* MoIr3Al2 in P4/mmm, #123: DFT (r2SCAN) volume per atom 13.8 Å³/atom